Simulation summary

- CdK2CsF5 (#71): r²SCAN (remark: doubtful) hole conductivity effective mass (directional harmonic mean) 1.894 m_0
- V2Sr3O8 (#166): LDA hole conductivity effective mass (directional harmonic mean) 2.034 m_0
- Zn3HgCd2Te6 (#157): TASK hole conductivity effective mass (directional harmonic mean) 0.302 m_0
- NaLiCO3 (P63/mmc): mTASK (remark: doubtful) hole conductivity effective mass (directional harmonic mean) 1.933 m_0
- Sn2Pb2Se3Te (#38): HSE06 hole conductivity effective mass (directional harmonic mean) 0.115 m_0
- CaYAgTe3 (Cmcm): PBEsol hole conductivity effective mass (directional harmonic mean) 0.367 m_0, maximum zone-centre phonon frequency ω_max of the modelled cell 177.8 1/cm
- CdPb3SSe3 (#8): r2SCAN+rVV10 hole conductivity effective mass (directional harmonic mean) 0.262 m_0
- Cd4MgSe2Te3 (#160): PBEsol hole conductivity effective mass (directional harmonic mean) 0.193 m_0, shear modulus (VRH average) 13.81 GPa, VRH-averaged elastic modulus E 37.46 GPa, elastic stiffness constant C11 66.13 GPa, elastic stiffness constant C12 33.81 GPa
- ZrHf2Ba2O8 (#12): OFR2 (remark: doubtful) hole conductivity effective mass (directional harmonic mean) 3.141 m_0
- SiBiTe3 (P-31m): PBEsol+D3 (remark: doubtful: the gap is so narrow that the bands may be inverted) hole conductivity effective mass (directional harmonic mean) 0.119 m_0
- Cd2Si2SbAs3 (#5): GLLB-SC hole conductivity effective mass (directional harmonic mean) 0.127 m_0
- Ag3TeSeS2F (Cm): LDA hole conductivity effective mass (directional harmonic mean) 0.784 m_0